First-principles data

compound; symmetry; case; functional; remark; result
titanium tantalum niobium carbide (Ti4Ta3NbC8); P-1, no. 2; -; HISS; -; density of states within about 0.4 eV of the Fermi level 0.229 states/eV per atom
CrMo2Co5; Cmmm; -; DFT-r2SCAN; doubtful; mean distance from Mo to its 12 nearest neighbours 2.566 Å
Cu2AgSbTe4; I-42m, no. 121; Bi at the Te position, 1 in 20; DFT-r2SCAN; -; "lattice constant a 6.220 Å; lattice constant c 12.25 Å; mean distance from the doped site to its 4 nearest neighbours 2.755 Å; change in volume per atom 0.239 %"
Ti-Nb-Ga compound TiNb2Ga4; I4/mmm, no. 139; (101) face, 12.6 Å film; DFT-HSE06; -; work function 4.5 eV
lithium lanthanum iron oxide (LiLa2FeO6); R-3, no. 148; neutral vacancy on the La sublattice, 40-atom cell; DFT-r2SCAN; not the ground state; "net spin moment of the cell 15 μB; largest spin moment on one atom 2.389 μB"
Na4In4As3P; P1; -; DFT-HSE06; -; formation energy -0.4 eV per atom
Al2In2SSe3; Pm, no. 6; -; PBEsol+D3(BJ); -; hole mass (harmonic mean over directions) 0.292 m_e
silver lead iodide (AgPbI3); Cmc21, no. 36; -; HSE12s; -; calculated smallest direct gap 3.135 eV
lanthanum nickel germanide (LaNiGe); P63/mmc, no. 194; neutral vacancy on the La sublattice, 24-atom cell, from the pure elements; DFT (LDA); -; formation energy 4.5 eV
barium tungsten oxide (BaW2O6); C2/m, no. 12; -; DFT-r2SCAN; -; "lattice constant a 5.085 Å; lattice constant b 8.892 Å; lattice constant c 6.053 Å"
hafnium molybdenum nitride (HfMo2N3); P6322, no. 182; -; DFT-HSE06; -; calculated band gap 0.0 eV
Na3Sr3Sb2Bi; -; (10-10) film, about 14 Å thick (on the ordered crystal's own axes), with Eu for the outermost Sr; DFT-HSE06; -; calculated band gap 0.9 eV
Ba-Au-Cu compound Ba2AuCu; R3m, no. 160; (11-20) face, 9.1 Å film; DFT-PBEsol; -; work function 2.6 eV
lithium beryllium nitride (LiBeN); P21/c, no. 14; (001) face, 11.8 Å film; PBEsol+D3(BJ); -; electron affinity 3.4 eV
gallium antimonide (GaSb); -; Ir at the Ga position, 1 in 16; r2SCAN+D3(BJ); -; calculated gap between filled and empty levels 0.000 eV
Y5AgIn4; P4/mmm; -; PET-MAD-S 1.6 (machine-learned potential); without LO-TO splitting; highest zone-center phonon 152 cm⁻¹
SiSn; Cm, no. 8; Sb at the Sn position (site 5 of 5), 1 in 15; vdW-DF-C09; doubtful: it includes the strain energy of another functional's geometry; substitution energy 0.7 eV
magnesium zinc oxide (Mg3ZnO4); Imm2, no. 44; Ga at the Zn position, 1 in 4; PET-MAD-S 1.6 (machine-learned potential); -; substitution energy 0.8 eV
HfTaB4; P6/mmm; (11-20) surface, 7.8 Å film; HSE12s+SOC; -; work function 4.9 eV
zirconium niobium tantalum germanide (ZrNb4TaGe4); P4/m, no. 83; -; SevenNet-l3i5 (machine-learned potential); -; bulk modulus 156 GPa
W-Ru-Ir compound W3RuIr2; P4/mmm, no. 123; (101) face, 10.7 Å film; r2SCAN+SOC; -; density of states within about 0.2 eV of the Fermi level 0.824 states/eV per atom
Co-Pt compound CoPt3; -; (111) surface slab, about 11 Å thick, with Ti for the outermost Co; DFT-PBEsol; -; "density of states within about 0.2 eV of the Fermi level 1.443 states/eV per atom; spin polarisation near the Fermi level -28.61 %; largest spin moment on one atom 2.044 μB"
tetragonal YC2; I4/mmm; N substituting for C, 1 in 16; DFT (LDA); doubtful: it includes the strain energy of another functional's geometry; substitution energy -1.8 eV
titanium vanadium molybdenum carbide (Ti2VMoC4); R3m, no. 160; -; DFT-PBEsol; -; "density of states within about 0.2 eV of the Fermi level 0.444 states/eV per atom; shear modulus (Hill average) 203.6 GPa; Young's modulus (Hill average) 499.5 GPa; elastic constant C11 571.6 GPa; elastic constant C12 151.6 GPa; elastic constant C13 191.1 GPa"